Computed values

cubic Sr₂ZnTeO₆ (Fm3̄m, No. 225) | DFT (PBEsol) | ΔEf -2.10 eV/atom
orthorhombic CaSb₂ (calcium diantimonide) (Cmcm, No. 63), (100) surface plane, slab thickness = 6.8 Å | SevenNet-l3i5 (machine-learned potential) | surface energy 0.47 J/m^2